DFT results

We ran r2SCAN on LaAlV<sub>2</sub>O<sub>8</sub> (P-3m1, #164) and found that its elastic constant (C11) is 190 GPa, its elastic constant (C12) is 107 GPa, its elastic constant (C13) is 70.5 GPa, its elastic constant (C33) is 186 GPa, its elastic constant (C44) is 40.1 GPa and its elastic constant (C14) is 13.7 GPa.